Simulation summary

RhCuAl2 in P4/mmm was studied in PBEsol, where its polycrystalline transverse sound velocity equals 3.223 km/s and its Θ_D (elastic) equals 455.7 K.

Within PBEsol, Sr5EuMg2Ag4 in I4/mmm is found to have a polycrystalline transverse sound velocity of 1.690 km/s and a Θ_D (elastic) of 180.6 K.

Within PBEsol, ZnTiO3 in Cmc21 is found to have a polycrystalline transverse sound velocity of 3.525 km/s and a Θ_D (elastic) of 537.6 K.

La4Ga2Si5Ge in C2 was studied in SevenNet-0 (machine-learned potential), where its polycrystalline transverse sound velocity equals 1.893 km/s and its Θ_D (elastic) equals 225.3 K.

Within PET-OMAD-S (machine-learned potential), Sr6N2BiSb in Fm-3m is found to have a polycrystalline transverse sound velocity of 2.850 km/s and a Θ_D (elastic) of 310.0 K.

Within PET-OMat-S (machine-learned potential), Y6ZnHg3In2 in I4mm is found to have a polycrystalline transverse sound velocity of 1.756 km/s and a Θ_D (elastic) of 198.5 K.

Li2ThGeS4 in P2/m was studied in PBEsol, where its polycrystalline transverse sound velocity equals 2.391 km/s and its Θ_D (elastic) equals 291.2 K.

Pd3PtAg4 in C222 was studied in PET-MAD-S 1.6 (machine-learned potential), where its polycrystalline transverse sound velocity equals 1.913 km/s and its Θ_D (elastic) equals 253.7 K.

BaNbSbO6 in Cm was studied in PBEsol, where its polycrystalline transverse sound velocity equals 2.681 km/s and its Θ_D (elastic) equals 355.6 K.

Within PBEsol, PtPd in Pmmn is found to have a polycrystalline transverse sound velocity of 1.948 km/s and a Θ_D (elastic) of 267.0 K.

Within MACE-MPA-0+D3(BJ) (machine-learned potential), Mg2Zn3CdO6 in P1 is found to have a polycrystalline transverse sound velocity of 2.701 km/s and a Θ_D (elastic) of 388.6 K.

Cd3Hg3Se2Te2S2 in Cm was studied in Stillinger-Weber (force field), where its polycrystalline transverse sound velocity equals 1.826 km/s and its Θ_D (elastic) equals 198.6 K.